DFT (LDA) run on Ta2NbWS8 (P-6m2, No. 187), neutral S vacancy (V_S) (site 3 of 4), cell size N_atoms = 36 finished: density of states within about 0.4 eV of the Fermi energy = 0.471 states/eV per atom